monoclinic HfO₂ (space group P2₁/c), magnesium-on-hafnium substitution adjacent to interstitial copper, charge 0, spin 1/2, about C1 symmetry, nucleus: Hf with 7 O at 2.00 to 2.28 Å, 3.77 Å from the atom with the most spin by DD-PBE0 on HSE06 geometries (remark: hardly checked against measurements for such a metal; the isotropic part lacks core polarization) → ¹⁷⁷Hf isotropic hyperfine parameter a_iso 4.15 MHz, ¹⁷⁷Hf anisotropic hyperfine parameter b (A∥ = a + 2b) 0.80 MHz